First-principles data

Calculations on intermetallic V$_{4}$Cr$_{3}$ (No. 166) with r2SCAN yield an interband ε2 (3 eV) of 26 and an interband ε2 (5 eV) of 9.3.

Calculations on intermetallic Au$_{2}$InSn (No. 6) with r2SCAN yield an interband ε2 (0.5 eV) of 88, an interband ε2 (0.75 eV) of 73, an interband ε2 (1 eV) of 58, an interband ε2 (1.25 eV) of 45, an interband ε2 (1.5 eV) of 38 and an interband ε2 (2 eV) of 17.